Computed values

r2SCAN run on Ti2RuOs (space group Fm-3m) finished: magnetic moment per atom = 0.00 μB per atom